First-principles data

Formula	Symmetry	Case	Theory	Monoisotopic lattice thermal conductivity [W/m-K]	Lattice thermal conductivity κL for 100 nm grains [W/m-K]	Lattice thermal diffusivity [mm²/s]
Sr2(CN2)Cl2	C2/m	temperature: 600 K	r2SCAN meta-GGA	2.3	1.9	1.3